## zinc monoselenide (ZnSe), silicon-for-zinc substitution (Si(Zn)), q = +2
r²SCAN results
interatomic separation r(Si-Se) for the 4 Se atoms closest to Si: 2.32 Å
radial force constant kr between Si and each of its 4 nearest Se neighbours: 6.7 eV/Å²